r²SCAN run on Mo [Im-3m], Cr substituting for Mo at the (112) coherent twin boundary finished: Bader charge on Cr at the site closest to the fault plane = 0.35 e, distance between chromium and its closest atom, for Cr on the site nearest the fault plane = 2.729 Å, QTAIM charge of Cr at a site remote from the fault = 0.25 e, d_NN(Cr) far from the fault = 2.693 Å, relaxation volume at a bulk-like site far from the fault plane = -3.7 Å^3
DD-PBE0 on HSE06 geometries run on 3C-SiC [F-43m], oxygen-for-carbon substitution (O_C), 3C polytype, charge +1, spin 1/2, about Td symmetry, nucleus: C with 4 Si at 1.88 to 1.89 Å, 3.59 Å from the atom with the most spin, mean of 6 alike (remark: the cell is far too small for this state) finished: isotropic ¹³C hyperfine coupling constant = 17.3 MHz, anisotropic ¹³C HFC A_aniso (A∥ = A_iso + 2A_aniso) = -0.03 MHz, atomic spin population (Voronoi partitioning) = 0.003 electrons
scalar-relativistic r2SCAN run on pair of neutral K and Sb atoms in vacuum, lowest electronic state found, the interaction energy over the bare nuclei's repulsion (remark: not checked against measurements) finished: ratio of the interatomic potential to the unscreened nuclear Coulomb repulsion at 0.25 Å = 0.180, ratio of the interatomic potential to the unscreened nuclear Coulomb repulsion at 0.3 Å = 0.143, ratio of the interatomic potential to the unscreened nuclear Coulomb repulsion at 0.35 Å = 0.112, ratio of the interatomic potential to the unscreened nuclear Coulomb repulsion at 0.4 Å = 0.0902, ratio of the interatomic potential to the unscreened nuclear Coulomb repulsion at 0.45 Å = 0.0738, ratio of the interatomic potential to the unscreened nuclear Coulomb repulsion at 0.5 Å = 0.0614
RPBE//rev-vdW-DF2 run on CH2C* → CHC* + H* on Ir(111) finished: activation energy from the adsorbed reactant = 1.55 eV
GGA-PBEsol run on Pt [Fm-3m] (remark: not checked against measurements) finished: area-normalized bulk ballistic conductance G_bal/A along [100] at 300 K = 2.19 ×10¹⁵ S/m²
r²SCAN run on Si, complex formed by indium on a lattice site and boron on a lattice site (In_Si–B_Si), net spin 1 μB at charge -1 and 0 μB at charge -2 (remark: the pair isn't bound at some charges) finished: ΔQ (-1/-2) = 1.20 amu^½ Å, max. atomic displacement, -1/-2 = 0.07 Å
r2SCAN with semicore states run on amorphous In-Ga-O with In:Ga = 3:1, O atom (bonded to 4 In at 2.07 to 2.33 Å), defect-free, quenched sample 1 (remark: such values missed their lab check; a learned potential made the glass) finished: nuclear quadrupole coupling constant C_Q of ¹⁷O = 2.31 MHz
r2SCAN+rVV10 run on SiO2 in non-crystalline form, reaction Si-O + HBr → Si-Br + H-O of one molecule with one Si-O bond, at one 1.63 Å bond picked for a low transition state, with the attacked Si bonded to 4 O, and the leaving O to 2 Si at an angle of 122° to the bond, with the molecule beside it, before it reacts (remark: a learned potential made the glass) finished: attacked-Si Bader charge = 3.25 e, Bader charge of the leaving oxygen = -1.63 e, net atomic charge of the molecule's Br from Bader analysis = -0.15 e, QTAIM charge of the transferred H atom = 0.17 e